Computed values

LC-ωPBE-D3(BJ)/SMD//B3LYP-D4 with no outer waters and a literature proton hydration energy run on Ba(C₄H₅O₆)(H₂O)₈+ = Ba(C₄H₄O₆)(H₂O)₆ + 2 H₂O + H+ (aqueous), ligand, in any protonation state: L-tartrate (remark: the same calculation in ωB97M-V/SMD missed its lab check; the method's mean absolute error on like measurements is 4.1 log units) finished: acid ionization constant (pK_a) at 25 °C = 2.3
r²SCAN-D4/SMD//B3LYP-D4 with 12 explicit outer waters run on reaction [Mg(C₂H₇O₇P₂)(H₂O)₄]⁺(aq) ⇌ [Mg(C₂H₆O₇P₂)(H₂O)₄](aq) + H⁺(aq), ligand, in any protonation state: 1-hydroxyethane-1,1-diphosphonate (remark: the same calculation in ωB97M-V/SMD missed its lab check; the method's mean absolute error on like measurements is 2.6 log units) finished: acid ionization constant (pK_a) at 25 °C = -2.6
ωB97M-V/SMD//B3LYP-D4 with 12 explicit outer waters run on ionization equilibrium [MoO₂(C₆H₅O₂)₂] + H₂O ⇌ H⁺ + [MoO₂(C₆H₄O₂)(C₆H₅O₂)(H₂O)]⁻ in water, ligand, in any protonation state: catecholate (remark: this method missed its lab check; the method's mean absolute error on like measurements is 1.6 log units) finished: acid ionization constant (pK_a) at 25 °C = 3.6, standard reaction free energy ΔG° at 25 °C = 20.5 kJ/mol
PBE0-D3(BJ)/SMD//B3LYP-D4 with 12 explicit outer waters run on aqueous equilibrium [Ce(C6H4O2)2(H2O)4]⁻ ⇌ [Ce(C6H4O2)2(OH)(H2O)]²⁻ + 2 H2O + H⁺, ligand, in any protonation state: catecholate (remark: the same calculation in ωB97M-V/SMD missed its lab check; the method's mean absolute error on like measurements is 2.2 log units) finished: acid ionization constant (pK_a) at 25 °C = 9.6
r²SCAN-D4/SMD//B3LYP-D4 with no outer waters and a literature proton hydration energy run on the aqueous equilibrium [Cr(C6H6O7)(H2O)4]⁺ ⇌ [Cr(C6H5O7)(H2O)3] + H2O + H⁺, ligand, in any protonation state: citrate (remark: the same calculation in ωB97M-V/SMD missed its lab check; the method's mean absolute error on like measurements is 4.0 log units) finished: acid ionization constant (pK_a) at 25 °C = -5.2
ωB97M-V/C-PCM//B3LYP-D4 with no outer waters and a literature proton hydration energy run on reaction [Sr(C₂HO₄)(H₂O)₆]⁺(aq) ⇌ [Sr(C₂O₄)(H₂O)₆](aq) + H⁺(aq), ligand, in any protonation state: oxalate (remark: the same calculation in ωB97M-V/SMD missed its lab check) finished: acid ionization constant (pK_a) at 25 °C = 6.5
r²SCAN-D4/SMD//B3LYP-D4 with 12 explicit outer waters run on reaction [WOF(OH)₂(H₂O)₂](aq) ⇌ [WOF(OH)₃]⁻(aq) + H₂O + H⁺(aq) (remark: the same calculation in ωB97M-V/SMD missed its lab check; the method's mean absolute error on like measurements is 2.6 log units) finished: acid ionization constant (pK_a) at 25 °C = 4.5
LC-ωPBE-D3(BJ)/SMD//B3LYP-D4 with no outer waters and a literature proton hydration energy run on the aqueous equilibrium [Pt(NH3)3(H2O)]²⁺ ⇌ [Pt(NH3)3(OH)]⁺ + H⁺ (remark: the same calculation in ωB97M-V/SMD missed its lab check; the method's mean absolute error on like measurements is 4.1 log units) finished: acid ionization constant (pK_a) at 25 °C = 5.9
ωB97M-V/SMD//B3LYP-D4 with no outer waters and a literature proton hydration energy run on the aqueous equilibrium [Mn(C2H4NO2)(H2O)4]⁺ ⇌ [Mn(C2H4NO2)(OH)(H2O)3] + H⁺, ligand, in any protonation state: glycinate (remark: this method missed its lab check; the method's mean absolute error on like measurements is 4.1 log units) finished: acid ionization constant (pK_a) at 25 °C = 10.6, standard reaction free energy ΔG° at 25 °C = 60.7 kJ/mol
LC-ωPBE-D3(BJ)/SMD//B3LYP-D4 with no outer waters and a literature proton hydration energy run on reaction [VO(C₆H₇O₇)(OH)(H₂O)]⁺(aq) ⇌ [VO(C₆H₆O₇)(OH)(H₂O)](aq) + H⁺(aq), ligand, in any protonation state: citrate (remark: the same calculation in ωB97M-V/SMD missed its lab check; the method's mean absolute error on like measurements is 4.1 log units) finished: acid ionization constant (pK_a) at 25 °C = -4.7
ωB97M-V/SMD//B3LYP-D4 with no outer waters and a literature proton hydration energy run on reaction [Fe(NO₃)(H₂O)₅]⁺(aq) ⇌ [Fe(NO₃)(OH)(H₂O)₄](aq) + H⁺(aq), ligand, in any protonation state: nitrate (remark: this method missed its lab check; the method's mean absolute error on like measurements is 4.1 log units) finished: acid ionization constant (pK_a) at 25 °C = 7.5, standard reaction free energy ΔG° at 25 °C = 43.1 kJ/mol
r²SCAN-D4/SMD//B3LYP-D4 with 12 explicit outer waters run on Bi(C₂O₄)(H₂O)₆+ = Bi(C₂O₄)(OH)(H₂O)₃ + 2 H₂O + H+ (aqueous), ligand, in any protonation state: oxalate (remark: the same calculation in ωB97M-V/SMD missed its lab check; the method's mean absolute error on like measurements is 2.6 log units) finished: acid ionization constant (pK_a) at 25 °C = 5.1
r²SCAN-D4/SMD//B3LYP-D4 with no outer waters and a literature proton hydration energy run on reaction [Fe(C₃H₄N₂)₂(H₂O)₄]³⁺ ⇌ [Fe(C₃H₄N₂)₂(OH)(H₂O)₃]²⁺ + H⁺ in aqueous solution, ligand, in any protonation state: pyrazole (remark: the same calculation in ωB97M-V/SMD missed its lab check; the method's mean absolute error on like measurements is 4.0 log units) finished: acid ionization constant (pK_a) at 25 °C = -5.9
r²SCAN-D4/SMD//B3LYP-D4 with no outer waters and a literature proton hydration energy run on [Y(HSO₄)(H₂O)₈]²⁺ = [Y(SO₄)(H₂O)₇]⁺ + H₂O + H⁺ (aqueous), ligand, in any protonation state: sulfate (remark: the same calculation in ωB97M-V/SMD missed its lab check; the method's mean absolute error on like measurements is 4.0 log units) finished: acid ionization constant (pK_a) at 25 °C = -5.8
ωB97M-V/SMD//B3LYP-D4 with 12 explicit outer waters run on reaction [Pt(CH₃N₅)(OH)(H₂O)₂]⁺(aq) ⇌ [Pt(CH₂N₅)(OH)(H₂O)₂](aq) + H⁺(aq), ligand, in any protonation state: 5-aminotetrazolate (remark: this method missed its lab check; the method's mean absolute error on like measurements is 1.6 log units) finished: acid ionization constant (pK_a) at 25 °C = 3.5, standard reaction free energy ΔG° at 25 °C = 20.2 kJ/mol